formula & symmetry & method & remark & E_form [eV/atom] \\
\hline
AlBNSb & P3m1 & revTPSS & doubtful: it includes the strain energy of another functional's geometry & -0.03 \\
BiNa2LaS4 & P2/m, no. 10 & PBEsol & - & -1.32 \\